Simulation summary

[LDA] Bi2OSe2 in C2/m, monoclinic, using the Bi2OS2 cell parameters: theoretical direct band gap = 0.678 eV